With r2SCAN+U, we obtain for FeB4O7 (#11) a DOS effective mass md* of the conduction band of 27 m_0, a CB effective density of states at 300 K of 3.5e+21 cm^-3, an energy separation to the next conduction band of the same spin of 0.02 eV, a hole density-of-states effective mass of 28 m_0, a valence-band effective DOS at 300 K of 3.7e+21 cm^-3 and a VB1–VB2 splitting in the spin channel of the VBM of 0.00 eV.